Computed values

Formula, Space group, System, Functional, Computed band gap [eV]
Nb5Bi, "Cmmm, #65", "(100) slab, 4.6 Å thick layer", HSE, 0.00